glassy Hf2Si2O5N2, one Ar atom by r2SCAN+rVV10 (remark: not checked against measurements; a learned potential made the glass; in some cells the energy may include a settling of the glass) -> median lowest-site insertion energy E_ins (5 cells, free-gas reference, negative = bound) 0.16 eV, ZPE-corrected solution energy at the most stable site (relative to the free gas, negative if bound, median of 5 cells) 0.19 eV